First-principles data

| Crystal | Space group | Method | me* [mₑ] |
|---|---|---|---|
| HgRb2GeSe4 | I-42m | HSE | 0.45 |